HfSiO4 (I41/amd), N on O's site by r²SCAN → shortest N–O bond length, q = +5 1.15 Å, N off-site displacement, q = +5 1.57 Å, shortest N–O bond length, q = +4 1.17 Å, N off-site displacement, q = +4 1.27 Å
rhombohedral TiBaO₃, nitrogen atom occupying an oxygen lattice site by HSE → shortest N–O bond length, q = +2 1.34 Å, N off-site displacement, q = +2 0.22 Å, shortest N–Ti bond length, q = -1 1.84 Å, N off-site displacement, q = -1 0.06 Å